DFT results

With PBE0-D3(BJ)//ωB97X-D3(BJ), we obtain for the gas-phase dissociation Y(OH)(OEt)2 → Y(OH)(OEt) + OEt (remark: not checked against measurements; a structure keeps a stray imaginary mode) a D_0 of 4.47 eV.